First-principles data

[r²SCAN+rVV10 with HSE06 band edges] MgTi2O5 (001)/SrTiO3 (100) interface: valence band offset of MgTi2O5 with respect to SrTiO3 = -0.44 eV, conduction band offset of MgTi2O5 with respect to SrTiO3 = 0.68 eV
[r²SCAN+rVV10] vertical SnS2/HfS2 heterostructure of monolayers: areal binding energy = 13.03 meV/Å², vertical distance between the layers = 3.359 Å, interface dipole (ID) = -0.038 eV
[HSE06 + spin-orbit coupling] InxAl1−xAs (x = 0.3125)/AlAs1−xSbx (x = 0.5) grown on InP(001): conduction band offset of AlAs0.5Sb0.5 with respect to In0.3125Al0.6875As = 0.142 eV, valence band offset of In0.3125Al0.6875As with respect to AlAs0.5Sb0.5 = -0.285 eV, computed band gap E_g of In0.3125Al0.6875As = 1.709 eV, computed band gap E_g of AlAs0.5Sb0.5 = 1.566 eV
[DFT (r2SCAN)] amorphous SiO2/largely crystalline HfO2 with a mixed oxide layer of 75% Sc and 25% Sm (remark: a learned potential made the glass): threshold voltage shift = -0.193 V, added thickness = 2.278 Å, excess energy per cation over the crystalline oxide = 0.087 eV
[r²SCAN+rVV10 with HSE06 band edges] Ni (111) deposited on MgGa2O4 (001): Schottky barrier to the conduction band = 1.56 eV
[DFT (r2SCAN)] TaNi2 deposited on c-BN (001): γ_int = 4.06 J/m2
[DFT (r2SCAN)] film of crystalline Ti3W on HfO2, with 2 interfacial O atoms per nm² (remark: a learned potential made the glass): vacuum work function of the electrode cleaved from the insulator = 4.176 eV, work of adhesion W_ad for rigid separation = 3.986 J/m2
[DFT (r2SCAN)] Lu on 6H-SiC(0001): γ_int = 0.28 J/m2
[r²SCAN+rVV10 with HSE06 band edges] 1L-MoTe2 in contact with NbS2 (remark: this method failed a lab check: a barrier's change between two contacts, against spectra): Schottky barrier to the conduction band = 1.398 eV, Schottky barrier to the valence band = -0.023 eV
[r²SCAN+rVV10 with dielectric-dependent hybrid r²SCAN band edges] CdSnP2 (101)/CdSiAs2 (101) interface (remark: not checked against measurements): valence band offset of CdSnP2 with respect to CdSiAs2 = -0.16 eV, conduction band offset of CdSnP2 with respect to CdSiAs2 = -0.41 eV
[DFT (r2SCAN)] film of crystalline HfTiN2 on HfO2, with 7 interfacial O atoms per nm² (remark: a learned potential made the glass; this method failed its lab check): effective work function = 4.915 eV
[DFT (r2SCAN)] ScGa2 deposited on InAlP2 (110): γ_int = 0.49 J/m2
[DFT (r2SCAN)] chlorine interstitial at the NiSi0.5Ge0.5(010)/Si0.5Ge0.5(001) interface, 1.62·10¹⁴ at./cm² (remark: a lone dopant may differ; an idealized interface; this method failed its lab check): interfacial segregation energy relative to bulk Si0.5Ge0.5 = -1.63 eV, interfacial segregation energy relative to bulk NiSi0.5Ge0.5 = -2.78 eV, dopant energy in bulk NiSi0.5Ge0.5 relative to bulk Si0.5Ge0.5 = 1.15 eV, change in n-type Schottky barrier height (doped − undoped) = -0.15 eV
[r²SCAN+rVV10] Ir (100) grown on SnF3 (100) (remark: this method failed a lab check: work of separation): separation work = 0.55 J/m2
[r²SCAN with HSE06 band edges] Zr3Fe deposited on 4H-SiC (0001) (remark: this method failed its lab check): Schottky barrier to the conduction band = 1.30 eV, Schottky barrier to the valence band = 1.83 eV
[r²SCAN+rVV10] Al (111) deposited on tetragonal zirconia-structured ZrO2 (001) (remark: this method failed its lab check): ideal work of separation (W_sep) = 1.32 J/m2, adhesion work (no more than twice the surface energy of the metal) = 1.32 J/m2, θ_c = 74 degrees
[r²SCAN+rVV10] F-43m ErNiSb(100) on P4/nmm LaOF(001): separation work = 1.33 J/m2, shortest interfacial contact distance = 2.18 Å, dipole-induced potential shift at the interface = 0.40 eV
[r²SCAN+rVV10] Cr (110) grown on InAs (110) (remark: this method failed a lab check: work of separation): separation work = 2.30 J/m2
[r²SCAN+rVV10] Fm-3m Ir2P(111) on I41/a CaWO4(101): shortest interfacial contact distance = 2.23 Å, dipole-induced potential shift at the interface = 1.62 eV
[r²SCAN with HSE06 band edges] MoN deposited on H-terminated diamond (001) (remark: this method failed its lab check): Schottky barrier to the conduction band = 4.88 eV, Schottky barrier to the valence band = 0.42 eV
[r²SCAN with HSE06 band edges] MnTa on amorphous ZrO2 (remark: a learned potential made the glass; doubtful): Schottky barrier to the valence band = 4.028 eV
[DFT (r2SCAN)] LaRu2 on O-terminated diamond(001): γ_int = -3.77 J/m2
[r²SCAN with HSE06 band edges] LaNi3 deposited on AlGaN2 (0001) (remark: this method failed its lab check): Schottky barrier to the conduction band = 0.88 eV, Schottky barrier to the valence band = 3.30 eV
[r²SCAN+rVV10] ErNiSb (110) grown on AgInS2 (101): separation work = 1.69 J/m2, shortest interfacial contact distance = 2.24 Å, dipole-induced potential shift at the interface = -1.35 eV
[r²SCAN+rVV10] PtSn (10-10) grown on KCuO2 (110) (remark: this method failed a lab check: work of separation): separation work = 0.76 J/m2
[DFT (r2SCAN)] Ru2Si deposited on BP (001): γ_int = 1.29 J/m2
[DFT (r2SCAN)] B in place of Si at the interface of TaSi2(10-10) on Si(001), 1.12×10¹⁴ per cm² (remark: a nearly equal site gives another shift; the contact is strongly strained; an idealized interface; this method failed its lab check): energy of an interstitial at the interface relative to the main interface site = 0.00 eV, energy for Si-site substitution in the second TaSi2 atomic layer with respect to the main interfacial site = 0.01 eV, relative energy (Si site in bulk-like TaSi2 vs. main interface site) = 0.71 eV
[r²SCAN+rVV10 with HSE06 band edges] I-42d AgInSe2(110) on F-43m TiCoSb(110): valence band offset of AgInSe2 with respect to TiCoSb = -0.63 eV, conduction band offset of AgInSe2 with respect to TiCoSb = -1.15 eV
[r²SCAN+rVV10 with HSE06 band edges] GeSe (100)/La2Si2O7 (001) interface: valence band offset of GeSe with respect to La2Si2O7 = 3.05 eV, conduction band offset of GeSe with respect to La2Si2O7 = -2.56 eV
[r²SCAN with HSE06 band edges] film of crystalline MoWN2 on HfO2 (remark: a learned potential made the glass; doubtful): Schottky barrier to the valence band = 3.601 eV
[r²SCAN+rVV10] fcc Co (100) grown on SrTiO3 (100): shortest interfacial contact distance = 1.99 Å, dipole-induced potential shift at the interface = 0.24 eV
[r²SCAN with HSE06 band edges] CaAg on SiGe(001) (remark: this method failed its lab check): Schottky barrier to the conduction band = 0.35 eV, Schottky barrier to the valence band = 0.68 eV